Simulation summary

AuGaI4 in I-4, No. 82 by r²SCAN + SOC -> depth of the split-off band below the valence-band maximum 0.53 eV, spin splitting of the valence band 0.00 meV, spin-splitting parameter α of the valence band 0.13 eV Å, CB spin splitting 0.00 meV, spin-splitting strength α in the conduction band 0.11 eV Å